Computed values

* WAl₃ (space group Pmm2, orthorhombic): MACE-MPA-0 (machine-learned potential) volume 15.3 Å3/atom